Calculations on P42/nmc ZrO₂ with 12.5 cation% Ge layered plane by plane into adjacent cation planes normal to the polar phase's c-axis (Zr₂₈Ge₄O₆₄ supercell, cell shape and volume relaxed to zero stress) with r2SCAN+rVV10 (remark: not checked against measurements) yield a shortest edge of the pseudocubic cell of 5.030 Å, a middle edge of the pseudocubic cell of 5.066 Å and a longest edge of the pseudocubic cell of 5.207 Å.
Calculations on a regular Si-O bond near the interface of amorphous La2O3 on amorphous SiO2 (2.7 Å into the amorphous SiO2 from interface 1, total charge 0, reaction: Si-O + a free H atom → Si• + H-O) with HISS (remark: one path at one site in one model; an end point may not be fully relaxed; may include a change elsewhere in the stack; more than one step, with one saddle converged; the path dips below its end; not checked against measurements) yield a reverse barrier of 0.28 eV.
With optB88-vdW//rev-vdW-DF2, we obtain for an adlayer of atomic Br on Si-terminated C49-TiSi2(021) (axes a < c < b) (1.36 nm² cell) (remark: not checked against measurements; the surface itself rearranges; may be far too high, as forms that rebuild the surface were set aside) a mean formation energy per adsorbate (10.3 per nm², against Br2(g)) of -1.50 eV.
Calculations on the gas-phase reaction Mo((CH3)3CN)2(N(CH3)2)2 → Mo(CH3C(CH3)N)((CH3)3CN)(N(CH3)2)2 + CH3 with RPBE//PBE0-D3(BJ) (remark: not checked against measurements) yield a reaction enthalpy at 298 K of 215.1 kJ/mol.